Computed values

| formula | system | functional | result |
|---|---|---|---|
| gaseous AlH2(CF3)⁺ | doublet, rearranged, cation of: dihydrido(trifluoromethyl)aluminium | ωB97X-D3(BJ) | shortest Al-H distance 1.546 Å; Al-C distance 3.112 Å |
| gaseous AlH3(SMe2)⁺ | doublet, cation of: (dimethyl sulfide)trihydridoaluminium | ωB97X-D3(BJ) | shortest Al-H distance (center to ligand) 1.555 Å; longest Al-H distance (center to ligand) 1.672 Å; Al-S distance 2.312 Å; smallest H-Al-H angle 53 degrees; largest H-Al-H angle 132 degrees; smallest H-Al-S angle 105 degrees |
| gaseous AlH3(SMe2)⁻ | doublet, in loosely held pieces, anion of: (dimethyl sulfide)trihydridoaluminium | ωB97X-D3(BJ) | shortest Al-H distance 1.629 Å; Al-S distance 2.295 Å |
| gaseous AlH2F⁺ | doublet, cation of: fluorodihydridoaluminium | ωB97X-D3(BJ) | shortest Al-H distance (center to ligand) 1.550 Å; longest Al-H distance (center to ligand) 2.075 Å; Al-F distance 1.605 Å; smallest F-Al-H angle 98 degrees; largest F-Al-H angle 163 degrees; H-Al-H angle 99 degrees |
| gaseous AlH(OH2)⁻ | doublet, in loosely held pieces, anion of: aquahydridoaluminium | ωB97X-D3(BJ) | shortest Al-H distance 1.715 Å; Al-O distance 3.595 Å |